We ran MACE-MPA-0 (machine-learned potential) on a neutral vacant Ta site (site 2 of 2) in Se2Ta2Te4W (P3m1) (pure-element reservoirs, 36-atom supercell) (remark: doubtful: it includes the strain energy of another functional's geometry) and found that its formation energy is 1.9 eV.
We ran PBEsol on a neutral vacant Nb site (site 2 of 5) in Nb14SnV (P4/mmm) (pure-element reservoirs, 32-atom supercell) and found that its formation energy is 2.4 eV.
When a neutral Fe-on-Al antisite in AlFeSi (I4mm) (pure-element reservoirs, 27-atom supercell) is calculated with LDA (remark: doubtful: it includes the strain energy of another functional's geometry), the formation energy is 0.3 eV.
When a neutral Pt-on-Sr antisite in HfO6PtSr2 (C2/m) (pure-element reservoirs, 30-atom supercell) is calculated with r²SCAN+D3(BJ)-ATM (remark: doubtful: it includes the strain energy of another functional's geometry), the formation energy is 8.5 eV.
We ran r²SCAN on a neutral Co-on-Ta antisite in AlCoIrTa (P4mm) (pure-element reservoirs, 32-atom supercell) and found that its formation energy is 0.9 eV.
When a neutral Ta-on-Nb antisite in Co7NbRh2Ta2 (P4mm) (pure-element reservoirs, 48-atom supercell) is calculated with r²SCAN, the formation energy is -0.3 eV.
We ran r²SCAN on a neutral Sb vacancy in Y5Au2Sb (I4/mcm) (32-atom cell, from the pure elements) and found that its formation energy is 4.1 eV.
When a neutral vacant O site (site 1 of 5) in O7VY3 (C2221) (pure-element reservoirs, 44-atom supercell) is calculated with WC (remark: doubtful: it includes the strain energy of another functional's geometry), the formation energy is 5.7 eV.
When a neutral vacant Zn site (13-fold site) in HfPdZn4 (P4/mmm) (pure-element reservoirs, 24-atom supercell) is calculated with r²SCAN, the formation energy is 1.4 eV.
When neutral interstitial C in C7Ta4Zr3 (P1) (pure-element reservoirs, 42-atom supercell) is calculated with r²SCAN+SOC (remark: doubtful: it includes the strain energy of another functional's geometry), the formation energy is 4.2 eV.
We ran r²SCAN on a neutral vacant La site (site 2 of 2) in La6P5S (C2/m) (pure-element reservoirs, 36-atom supercell) and found that its formation energy is 5.6 eV.
We ran SevenNet-0 (machine-learned potential) on a neutral vacant Cd site (site 5 of 6) in Cd6S2Se5Zn (R3m) (pure-element reservoirs, 42-atom supercell) and found that its formation energy is 3.2 eV.
When a neutral Co-on-Al antisite (site 1 of 5) in Mo2CoAl9 (P1) (36-atom cell, from the pure elements) is calculated with r²SCAN, the formation energy is 0.1 eV.
When a neutral In-on-Sb antisite (next to 4 In) in As2Ga3In3Sb4 (Cm) (pure-element reservoirs, 36-atom supercell) is calculated with r²SCAN (remark: doubtful), the formation energy is 1.4 eV.
When neutral interstitial C in Mo8NbW2 (C2/m) (pure-element reservoirs, 33-atom supercell) is calculated with PET-MAD-S 1.6 (machine-learned potential), the formation energy is 1.1 eV.
We ran HSE06 on a neutral Ag vacancy in NaAgF2 (P63/mmc) (32-atom cell, from the pure elements) (remark: doubtful: it includes the strain energy of another functional's geometry) and found that its formation energy is 1.3 eV.
We ran LDA on a neutral K interstitial in Cu3AsS4 (P-43m) (32-atom cell, from the pure elements) (remark: doubtful: it includes the strain energy of another functional's geometry) and found that its formation energy is 0.9 eV.
We ran PET-OMat-S (machine-learned potential) on neutral interstitial As in AsCuGeTe (R3m) (pure-element reservoirs, 28-atom supercell) and found that its formation energy is 1.5 eV.
We ran HSE06 on a neutral vacant Sc site (13-fold site) in AuRu2Sc3 (P4/mmm) (pure-element reservoirs, 24-atom supercell) (remark: doubtful: it includes the strain energy of another functional's geometry) and found that its formation energy is 4.1 eV.
We ran MACE-MPA-0 (machine-learned potential) on a neutral vacancy (site 4 of 4) in M-carbon (C) (pure-element reservoirs, 32-atom supercell) and found that its formation energy is 4.6 eV.
When a neutral Ta-on-W antisite (next to 1 S and 5 Se) in S3Se5TaW3 (Cm) (pure-element reservoirs, 24-atom supercell) is calculated with r²SCAN+rVV10, the formation energy is -0.8 eV.
We ran HSE06 on a neutral vacant Ge site (next to 4 Si) in C2Ge3Si7 (Cm) (pure-element reservoirs, 36-atom supercell) (remark: doubtful: it includes the strain energy of another functional's geometry) and found that its formation energy is 2.4 eV.
When neutral interstitial Se in S2SeTe2Zn5 (Cm) (pure-element reservoirs, 30-atom supercell) is calculated with LDA (remark: doubtful: it includes the strain energy of another functional's geometry), the formation energy is 1.2 eV.
We ran r²SCAN on a neutral Sn vacancy (site 4 of 7) in Sn7Ge9 (Cm) (48-atom cell, Sn-rich) and found that its formation energy is 2.5 eV.